DFT results

formula & symmetry & system & functional & remark & result \\
\hline
tetragonal Ba$_{4}$SbTe$_{2}$Br & I4/mmm & neutral antimony-site vacancy, simulation box of 40 atoms & DFT-HSE06 & - & calculated widest gap near the Fermi level 0.933 eV; calculated gap between filled and empty levels 0.000 eV \\
tetragonal SrNi$_{4}$Ga$_{2}$ & I4/mcm & - & DFT-r2SCAN & - & energy of formation -0.30 eV/atom \\
tetragonal SrAl$_{2}$Te$_{4}$(100) slab & P4/nbm & 12.3 Å thin film & DFT (LDA) & - & electron affinity 3.76 eV \\
eta-Ti$_{4}$Cu$_{2}$O & - & zirconium replacing titanium (6-fold site), substitution level 1/16 & PBEsol+DMFT & - & largest lasting moment of a d shell in the paramagnet 0.437 μB; largest instantaneous moment of a d shell 1.686 μB \\
monoclinic Sr$_{4}$Cu$_{2}$Al$_{3}$(010) slab & C2/m & 6.0 Å thin film & DFT-PBEsol & - & calculated band gap 0.00 eV \\
rhombohedral Sn$_{5}$SiN$_{8}$ & R$\bar{3}$m & - & GW (G0W0@r2SCAN) & - & calculated band gap 1.67 eV \\
kagome-staircase Ni$_{3}$V$_{2}$O$_{8}$ & - & platinum replacing vanadium, substitution level 1/4 & PBEsol+DMFT & - & largest lasting moment of a d shell in the paramagnet 1.787 μB; largest instantaneous moment of a d shell 1.856 μB \\
tetragonal TiAlPt$_{10}$P$_{2}$ & I4/mmm & - & DFT-HSE06 & - & calculated band gap 0.00 eV \\
hexagonal Ca$_{2}$Cu$_{3}$Ga(10$\bar{1}$0) slab & P6$_{3}$/mmc & 13.8 Å thin film & DFT-r2SCAN & - & calculated band gap 0.00 eV \\
hexagonal Hf$_{4}$C$_{2}$AsS & P$\bar{6}$m2 & - & DFT-HSE06 & doubtful: it includes the strain energy of another functional's geometry & energy of formation -1.29 eV/atom \\
monoclinic Li$_{2}$Ti$_{6}$O$_{13}$ & C2/m & nitrogen replacing oxygen (site 2 of 7), with 7.69% nitrogen & DFT-r2SCAN & - & net spin moment of the cell 1 μB; largest spin moment on one atom 0.543 μB \\
cubic AgAu$_{3}$Sn$_{4}$Sb$_{4}$ & P$\bar{4}$3m & - & DFT-HSE06 & - & shear modulus (Hill average) 6.30 GPa; Young's modulus (Hill average) 18.33 GPa; highest zone-centre vibration of the computed cell 116.5 cm⁻¹; energy of mixing from AgSnSb and AuSnSb in the F-43m structure 0.058 meV/atom; Poisson's ratio (Hill average) 0.454; longitudinal speed of sound in a polycrystal 2.932 km/s \\
hexagonal Ca$_{5}$Ir$_{3}$S$_{12}$ & P$\bar{6}$2m & - & SevenNet-l3i5 (machine-learned potential) & - & bulk modulus 56 GPa \\
tetragonal NaZnHgGaO$_{4}$ & I$\bar{4}$ & - & DFT-r2SCAN & - & energy of formation -1.51 eV/atom \\
trigonal Ti$_{10}$Sn$_{7}$(11$\bar{2}$0) slab & P$\bar{3}$1m & 8.1 Å thin film & DFT-HSE06 & - & calculated band gap 0.00 eV \\
tetragonal Ti$_{4}$CoAg & P4/mmm & neutral silver-site vacancy, simulation box of 24 atoms & DFT-HSE06 & - & density of states within about 0.4 eV of the Fermi level 0.483 states/eV per atom; spin polarisation near the Fermi level 16.22 %; net spin moment of the cell 2.374 μB; largest spin moment on one atom 1.563 μB \\
Bi$_{2}$Se$_{2}$Te & - & sulfur replacing selenium (3-fold site) in a sheet, with 7.14% sulfur & sX-LDA & - & calculated widest gap near the Fermi level 1.203 eV; calculated gap between filled and empty levels 1.203 eV \\
orthorhombic Rb$_{2}$SnAs$_{2}$ & Ibam & germanium replacing arsenic, substitution level 1/12 & DFT-HSE06 & - & calculated widest gap near the Fermi level 1.109 eV; calculated gap between filled and empty levels 1.109 eV; net spin moment of the cell 1 μB; largest spin moment on one atom 0.361 μB \\
La3In2Ga2 & C2/m & - & optPBE-vdW & doubtful: it includes the strain energy of another functional's geometry & energy of formation -0.56 eV/atom \\
Y$_{5}$Te & - & film, in (110) orientation,, ≈13 Å thick, Y → La substitution at the outermost Y sites & vdW-DF-cx & - & density of states within about 0.2 eV of the Fermi level 1.322 states/eV per atom \\
L12 TiCo3 & Pm-3m & Li substituting for Ti, 1 in 8 & DFT-PBEsol & - & density of states within about 0.4 eV of the Fermi level 1.226 states/eV per atom; spin polarisation near the Fermi level -53.49 %; net spin moment of the cell 24.08 μB; largest spin moment on one atom 1.260 μB \\
rhombohedral Al$_{7}$P$_{5}$As$_{2}$ & R3m & neutral interstitial aluminum, simulation box of 56 atoms & DFT-HSE06 & - & calculated widest gap near the Fermi level 0.536 eV; calculated gap between filled and empty levels 0.000 eV \\
cubic TiMo$_{2}$Al & F$\bar{4}$3m & - & EAM (force field) & without LO-TO splitting & top optical phonon 272 cm-1 \\
In3GaN2As2 & Cm & neutral In-on-Ga antisite, 48-atom cell, from the pure elements & optB88-vdW & doubtful: it includes the strain energy of another functional's geometry & defect formation energy 0.85 eV \\
orthorhombic Hf$_{2}$ZrFe & Cmc2$_{1}$ & - & DFT-r2SCAN & - & density of states within about 0.4 eV of the Fermi level 1.130 states/eV per atom; energy of mixing from Zr3Fe and Hf3Fe in the Cmcm structure 7.810 meV/atom \\
VGa2Al8 & P-1 & (001) surface, 6.9 Å film & DFT-PBEsol & - & surface energy 1.06 J/m2 \\
monoclinic InAl$_{3}$AsSb$_{3}$ & Cm & - & DFT-r2SCAN & - & energy of formation -0.31 eV/atom \\
tetragonal SrMg$_{4}$(110) slab & I4/m & 5.1 Å thin film & rev-vdW-DF2 & - & density of states within about 0.2 eV of the Fermi level 0.646 states/eV per atom \\
tetragonal MgZn$_{2}$Se$_{3}$(100) slab & I$\bar{4}$m2 & 4.0 Å thin film & HSE03 & - & electron affinity 3.18 eV \\
monoclinic La$_{6}$Co$_{2}$N & C2/m & - & DFT-r2SCAN & - & density of states within about 0.2 eV of the Fermi level 0.904 states/eV per atom \\
monoclinic Hf$_{4}$ZrS$_{4}$Se$_{6}$ & Cm & 2D form, 1 monolayer & DFT (LDA) & - & calculated smallest direct gap 0.629 eV \\
FeCo4Ni8 & C2/m & - & HISS & - & net moment 1.30 μB/atom \\